DFT results

Compound  Symmetry  Functional  Result
HfTe2  P63mc  rVV10  wavenumber of the lowest-lying optical phonon at the Brillouin zone centre (negative if imaginary) 16.66 cm-1
In4AlSb5  R3m  DFT (PBEsol)  wavenumber of the lowest-lying optical phonon at the Brillouin zone centre (negative if imaginary) 25.15 cm-1; mean phonon thermal conductivity κph at a temperature of 300 K 9.697 W m⁻¹ K⁻¹; in-plane (⊥ c) lattice thermal conductivity at 300 K 10.86 W m⁻¹ K⁻¹; κl,avg (300 K, no isotope scattering) 9.754 W m⁻¹ K⁻¹